- rhombohedral SnPbSi6 (tin lead silicide) (No. 160), (11-20) slab, 12.3 Å film: PBE mean nearest-neighbour distance 2.451 Å, slab thickness between the outermost nuclei 11.60 Å, closest atom–atom distance 2.333 Å
- rhombohedral K2LiAlH6 (potassium lithium aluminum hydride) (No. 166): PBE lattice parameter along the a axis 5.615 Å, c-axis length 27.33 Å
- orthorhombic HfZrO4 (hafnium zirconate) (No. 59), (100) slab, 8.9 Å film: PBEsol mean nearest-neighbour distance 2.050 Å, slab thickness between the outermost nuclei 7.319 Å, closest atom–atom distance 1.998 Å
- orthorhombic TiRuO4 (titanium ruthenium oxide) (No. 65), (100) slab, 6.5 Å film: PBEsol vacuum work function 5.85 eV